First-principles data

Within DFT (r2SCAN), a Zn atom (bonded to 4 O; 4.00 Å from the defect) at an O vacancy holding one H (charge -1; as H on metal; the missing O was bonded to 2 Ga and 1 Zn; nearest metals Ga at 1.6 Å, Ga at 1.6 Å, Zn at 2.3 Å, Ga at 2.9 Å and Ga at 3.1 Å) in amorphous ternary oxide containing gallium and zinc in a mole ratio of 5 to 1 (remark: such values missed their lab check; a learned potential made the glass; metals trap two of the electrons) is found to have a quadrupole coupling C_Q of ⁶⁷Zn of -15.6 MHz and a field-gradient asymmetry η of 0.86.
Within LAK on r²SCAN geometries, an O atom (bonded to 2 In, 1 Ga and 1 Zn; 2.64 Å from the defect) at interstitial H (charge -1; as H on metal; nearest metals In at 1.8 Å, Ga at 1.9 Å, Zn at 2.5 Å, Zn at 3.2 Å and In at 3.3 Å) in amorphous In-Ga-Zn oxide (In:Ga:Zn = 2:1:3) (remark: such values missed their lab check; a learned potential made the glass; usually not the lowest form at this charge; includes a lasting rearrangement of the glass) is found to have a quadrupole coupling C_Q of ¹⁷O of 2.97 MHz.
The recoil ejection of H from the surface of Si(100)-(2×1):H surface (initially one H per dimer atom) with HF added at a coverage of 5.1 nm⁻² (kick along the outward normal to the H atom, which has 1 H-Si bond to the surface and is outermost, 1.18 nm² cell at 0 K) was studied in HSE06 on r²SCAN geometries (remark: the same calculation in r2SCAN missed its lab check on differences between elements' cohesive energies), where its frozen-atom removal energy (to take neutral H far away with every atom frozen) equals 3.83 eV.
Within LAK on r²SCAN geometries, an O atom (of a hydroxyl; neighbours Ga at 2.08 Å (which has 5 O), In at 2.18 Å (5 O), In at 2.38 Å (6 O); H at 0.989 Å; 0.99 Å from the defect) at interstitial H (charge +1; as a hydroxyl; nearest metals Ga at 2.4 Å, Zn at 2.5 Å, In at 2.6 Å, In at 2.8 Å and Zn at 3.4 Å) in amorphous In-Ga-Zn oxide (In:Ga:Zn = 1:4:1) (remark: such values missed their lab check; a learned potential made the glass) is found to have a quadrupole coupling C_Q of ¹⁷O of -5.53 MHz and a field-gradient asymmetry η of 0.40.
gaseous TaF5(OH2) (name: aquapentafluorotantalum) was studied in binary-encounter-Bethe (BEB) theory on G0W0 levels//ωB97X-D3(BJ) (remark: not checked against measurements), where its electron-impact ionization rate coefficient (Maxwellian electrons, kT = 2 eV) equals 3.2e-17 m³/s, its electron-impact ionization rate coefficient (Maxwellian electrons, kT = 3 eV) equals 5.6e-16 m³/s, its electron-impact ionization rate coefficient (Maxwellian electrons, kT = 5 eV) equals 6.5e-15 m³/s and its electron-impact ionization rate coefficient (Maxwellian electrons, kT = 10 eV) equals 5.1e-14 m³/s.
Ca$_{Ru}$ in cubic ruthenium monoaluminide (space group Pm$\bar{3}$m) (rich limits set by the pure elements or spontaneous vacancies, ignoring other compounds) was studied in optB86b-vdW on r²SCAN geometries (remark: not checked against measurements), where its solution energy (Ru-rich, Ca from bulk Ca) equals 2.17 eV and its solution energy (Al-rich, Ca from bulk Ca) equals 0.91 eV.
Within r²SCAN molecular dynamics, one impact of a neutral 25 eV H atom on NH$_2$/NH-terminated amorphous Si$_3$N$_4$ after structural rearrangement (incident along the normal, on a line that passes 1.12 Å from N 4.2 Å below the top and 0.41 Å from Si 5.2 Å below the top, slab at 0 K, depths below the host's highest atom, negative above it) (remark: one trajectory, not a mean; a learned potential made the glass) is found to have a kinetic energy of the projectile (at 5.6 fs) of 24.85 eV, a kinetic energy of the projectile (at 6.5 fs) of 24.04 eV, a kinetic energy of the projectile (at 8.5 fs) of 6.47 eV, a kinetic energy of the projectile (at 13.1 fs) of 20.12 eV, a kinetic energy of the projectile (at 20 fs) of 20.42 eV and a kinetic energy of the projectile (at 26.2 fs) of 16.40 eV.
Within PBEsol on r²SCAN geometries, the recoil ejection of S from the surface of initially bare Mo(110), then modified (added S: 4.8 per nm²) (kick along the outward normal to the S atom, which has 3 S-Mo bonds to the surface and is outermost, 0.84 nm² cell at 0 K) (remark: the same calculation in r2SCAN missed its lab check on differences between elements' cohesive energies) is found to have a frozen-atom removal energy (to take neutral S far away with every atom frozen) of 6.39 eV.